First-principles data

With RPBE, we obtain for a Si-O• centre near the interface of SiO2 on Si(001), model 3 (5.3 Å into the amorphous SiO2 from interface 1, total charge 0, reaction: O-H → bare O + H on a nearby anion) (remark: one path at one site in one model; not checked against measurements) a ΔE‡ (forward) of 2.68 eV, an activation energy of the reverse reaction of 0.38 eV and a ΔE = E_final − E_initial of 2.30 eV.
Calculations on an O vacancy near the interface of SiO2 on Si-strained Si0.75Ge0.25(001) (2.0 Å into the amorphous SiO2 from interface 1, total charge +1, reaction: among the atoms of Si-H-Si, a step that breaks Si-H and forms Si-Si and O-H) with r2SCAN meta-GGA (remark: one path at one site in one model; a more direct path may be much lower; not checked against measurements) yield a ΔE‡ (forward) of 2.71 eV.
Calculations on a C dangling bond (backed by three Si) near the interface of SiO2 on the polar faces of 4H-SiC (model 2) (0.8 Å into the 4H-SiC from interface 2, the C face, (000-1), of 4H-SiC against SiO2, total charge 0, reaction: C• + H2 → C-H + H) with HISS (remark: one path at one site in one model; the start is hardly a minimum; the same calculation in HSE06 missed its lab check) yield a ΔE‡ (forward) of 0.06 eV and a ΔE = E_final − E_initial of -0.17 eV.
With r2SCAN+rVV10, we obtain for a regular As-As bond near the Al2O3/As-terminated GaAs(001) interface (1.5 Å into the GaAs from interface 2, the lower As-terminated (001) face of GaAs against Al2O3, total charge 0, reaction: As-As + H2O → As-OH + H-As) (remark: one path at one site in one model; may include a change elsewhere in the stack; more than one step, with one saddle converged; not checked against measurements) a ΔE‡ (forward) of 2.59 eV and an activation energy of the reverse reaction of 1.45 eV.
Calculations on an O vacancy near the interface of amorphous Al2O3 on amorphous SiO2 (6.1 Å into the amorphous SiO2 from interface 1, total charge 0, reaction: among the atoms of Si-Si + HF, a step that breaks F-H and forms Si-H and Si-F) with r2SCAN meta-GGA (remark: one path at one site in one model; a more direct path may be much lower; may include a change elsewhere in the stack; the reactants have a lower arrangement; not checked against measurements) yield a ΔE‡ (forward) of 0.04 eV.
Calculations on a regular N atom near the interface of Si3N4 on Si(001) (0.1 Å into the Si from interface 1, total charge +1, reaction: H in a bond of the channel → H on the interface's N) with r2SCAN meta-GGA (remark: one path at one site in one model; not checked against measurements) yield a ΔE‡ (forward) of 1.12 eV.
With RPBE, we obtain for a Si dangling bond back-bonded to three Si atoms near the HfSiO4/Si(001) interface (0.5 Å into the Si from interface 2, the lower (001) face of Si against HfSiO4, total charge 0, reaction: Si• + HF → Si-F + H) (remark: one path at one site in one model; the released atom ends up bonded, not free; not checked against measurements) a ΔE‡ (forward) of 1.14 eV, an activation energy of the reverse reaction of 1.47 eV and a ΔE = E_final − E_initial of -0.33 eV.
Calculations on a near-interface Ge dangling-bond defect backed by one Ge and two Si at SiO2 on relaxed Si0.25Ge0.75(001) (0.9 Å into the Si0.25Ge0.75 from interface 1, total charge 0, reaction: Ge• + H2O → Ge-OH + H) with LC-ωPBE (remark: one path at one site in one model; the released atom ends up bonded, not free; not checked against measurements) yield a ΔE‡ (forward) of 1.29 eV.
Calculations on near-interface O vacancy in GeO2/Ge(001) (1.9 Å into the amorphous GeO2 from interface 1, total charge 0, reaction: Ge-Ge + HF → Ge-F + H-Ge) with RPBE (remark: one path at one site in one model; an end point may not be fully relaxed; not checked against measurements) yield a ΔE‡ (forward) of 1.57 eV.
With r2SCAN meta-GGA, we obtain for a regular Si–O bond near the m-HfO2(001)/a-SiO2 interface (0.6 Å into the amorphous SiO2 from interface 1, total charge 0, reaction: Si-O + NH3 → Si-NH2 + H-O) (remark: one path at one site in one model; the bonds that change differ from those named; more than one step, with one saddle converged; not checked against measurements) a ΔE‡ (forward) of 1.60 eV and an activation energy of the reverse reaction of 1.27 eV.
With HSE06 hybrid DFT, we obtain for a near-interface Ge dangling-bond defect backed by one Ge and two Si at SiO2 on relaxed Si0.5Ge0.5(001) (1.4 Å into the Si0.5Ge0.5 from interface 1, total charge 0, reaction: Ge• + H2O → Ge-OH + H) (remark: one path at one site in one model; the released atom ends up bonded, not free; not checked against measurements) a ΔE‡ (forward) of 1.64 eV, an activation energy of the reverse reaction of 0.82 eV and a ΔE = E_final − E_initial of 0.82 eV.
Calculations on a Ga dangling bond (backed by three N) near the interface of SiO2 on the polar faces of GaN (0.7 Å into the GaN from interface 1, the Ga face, (0001), of GaN against SiO2, total charge 0, reaction: Ga• + NH3 → Ga-NH2 + H) with RPBE (remark: one path at one site in one model; the released atom ends up bonded, not free; only one step of a longer route, starting from an intermediate; not checked against measurements) yield a ΔE‡ (forward) of 1.45 eV, an activation energy of the reverse reaction of 0.27 eV and a ΔE = E_final − E_initial of 1.18 eV.
With HISS, we obtain for a dangling bond of C3≡Si• type near the Al2O3/4H-SiC(0001) interface (0.9 Å into the 4H-SiC from interface 1, the Si face, (0001), of 4H-SiC against Al2O3, total charge 0, reaction: Si-H → bare Si + H on a nearby anion) (remark: one path at one site in one model; the same calculation in HSE06 missed its lab check) a ΔE‡ (forward) of 2.62 eV, an activation energy of the reverse reaction of 0.19 eV and a ΔE = E_final − E_initial of 2.42 eV.
Calculations on an unsaturated bond on a Ga atom bonded to three N atoms, close to the interface of SiO2 on the polar faces of Al0.25Ga0.75N (0.6 Å into the Al0.25Ga0.75N from interface 1, the metal face, (0001), of Al0.25Ga0.75N against SiO2, total charge 0, reaction: among the atoms of Ga-H + NH3, a step that breaks Ga-H, Ga-O and N-H and forms Al-N, Al-H, Ga-O and H-H) with HSE06 hybrid DFT (remark: one path at one site in one model; a more direct path may be much lower; the H2 is bound to the site; not checked against measurements) yield a ΔE‡ (forward) of 1.99 eV and an activation energy of the reverse reaction of 0.79 eV.
With r2SCAN meta-GGA, we obtain for a three-Al-backed N dangling-bond trap near the Al2O3-on-Al0.25Ga0.75N(0001) interface (1.1 Å into the Al0.25Ga0.75N from interface 2, the N face, (000-1), of Al0.25Ga0.75N against Al2O3, total charge 0, reaction: N-H → bare N + H on a nearby anion) (remark: one path at one site in one model; not checked against measurements) a ΔE‡ (forward) of 1.58 eV, an activation energy of the reverse reaction of 0.34 eV and a ΔE = E_final − E_initial of 1.24 eV.
With r2SCAN+rVV10, we obtain for an unsaturated bond on a Si atom bonded to three N atoms, close to the interface of Si3N4 on the polar faces of Al0.25Ga0.75N (1.0 Å into the amorphous Si3N4 from interface 2, the N face, (000-1), of Al0.25Ga0.75N against Si3N4, total charge 0, reaction: Si-H + H′2 → Si-H′ + HH′) (remark: one path at one site in one model; not checked against measurements) a ΔE‡ (forward) of 1.72 eV, an activation energy of the reverse reaction of 2.43 eV and a ΔE = E_final − E_initial of -0.71 eV.